Computed values

crystal  space group  system  theory  result  measured
Ca2AlTaO6  P4/mmm  -  LDA  lowest zone-centre optic mode frequency (negative when imaginary) -126.1 cm⁻¹; relative permittivity ε_r (electronic contribution, averaged over directions) 4.595  -
K2FeCoSe4  C2  -  MACE-MPA-0 (machine-learned potential)  lowest zone-centre optic mode frequency (negative when imaginary) 42.74 cm⁻¹  -
Zn4ZrP2Sb2  P4/mmm  -  MACE-MPA-0 (machine-learned potential)  lowest zone-centre optic mode frequency (negative when imaginary) 35.50 cm⁻¹  -
K2AuAs  Cmcm  -2% biaxial strain in the (001) plane  PBEsol  lowest zone-centre optic mode frequency (negative when imaginary) 45.67 cm⁻¹  -
Y4InN5  Immm  -  PET-OMat-S (machine-learned potential)  lowest zone-centre optic mode frequency (negative when imaginary) 83.53 cm⁻¹  -
CdZnSSe  R3m  -0.5% biaxial strain in the (0001) plane  PET-OMat-S (machine-learned potential)  lowest zone-centre optic mode frequency (negative when imaginary) 47.91 cm⁻¹  -
cubic potassium niobium oxide  -  +1% (001) biaxial strain  PBEsol  lowest zone-centre optic mode frequency (negative when imaginary) -241.7 cm⁻¹  -
anatase (titania)  -  uniaxially strained by -1% along [001]  revPBE  lowest zone-centre optic mode frequency (negative when imaginary) 85.13 cm⁻¹  -
tetragonal BTO  -  -0.5% (100) biaxial strain  r2SCAN  lowest zone-centre optic mode frequency (negative when imaginary) -151.8 cm⁻¹; relative permittivity ε_r (electronic contribution, averaged over directions) 5.495; long-wavelength index of refraction (isotropic average) 2.344  unstrained BaTiO3 (P4mm): electronic permittivity = 5.8 (square of refractive index), refractive index = 2.4 (average index)
W2TiVO8  Cm  -  MACE-MPA-0 (machine-learned potential)  lowest zone-centre optic mode frequency (negative when imaginary) -39.09 cm⁻¹  -
YHF  F-43m  under 12 GPa pressure  r2SCAN  lowest zone-centre optic mode frequency (negative when imaginary) 365.1 cm⁻¹  -
ordered Si0.5Ge0.5  Pmma  +2.4% (100) biaxial strain  GFN1-xTB (tight binding)  lowest zone-centre optic mode frequency (negative when imaginary) 88.78 cm⁻¹  -
BaB6  Pm-3m  -  PBE  lowest zone-centre optic mode frequency (negative when imaginary) 183.7 cm⁻¹  -
GaAlAsSb  R3m  +1.6% (0001) biaxial strain  PBEsol  lowest zone-centre optic mode frequency (negative when imaginary) 49.16 cm⁻¹  -
C40 molybdenum disilicide  -  -  PET-OMat-S+D3(BJ) (machine-learned potential)  lowest zone-centre optic mode frequency (negative when imaginary) 183.9 cm⁻¹  -
α-lithium nitride  -  -  r2SCAN  lowest zone-centre optic mode frequency (negative when imaginary) -30.01 cm⁻¹; relative permittivity ε_r (electronic contribution, averaged over directions) 5.116; long-wavelength index of refraction (isotropic average) 2.262  refractive index = 2.12 (at 589 nm)
ZrMoN2  P3m1  -  PET-OMAD-S (machine-learned potential)  lowest zone-centre optic mode frequency (negative when imaginary) 82.54 cm⁻¹  -
δ-AuSn  P63/mmc  -  PBE  lowest zone-centre optic mode frequency (negative when imaginary) 49.62 cm⁻¹  -
B2NP  R3m  -  optB88-vdW  lowest zone-centre optic mode frequency (negative when imaginary) 307.9 cm⁻¹  -
TiSi2O6  C2  +1.5% (001) biaxial strain  PET-MAD-S 1.6 (machine-learned potential)  lowest zone-centre optic mode frequency (negative when imaginary) 71.84 cm⁻¹  -
molybdenum ditelluride  -  ultrathin sheet  CHGNet 0.3.0 (machine-learned potential)  lowest zone-centre optic mode frequency (negative when imaginary) 92.13 cm⁻¹  -
niobium disulphide  -  ultrathin sheet  PBEsol  lowest zone-centre optic mode frequency (negative when imaginary) 216.3 cm⁻¹  -
HfWO4  P4/mmm  -  PBE  lowest zone-centre optic mode frequency (negative when imaginary) 49.53 cm⁻¹  -
ScCo3P2  P6/mmm  -  PET-OMat-S (machine-learned potential)  lowest zone-centre optic mode frequency (negative when imaginary) 109.3 cm⁻¹  -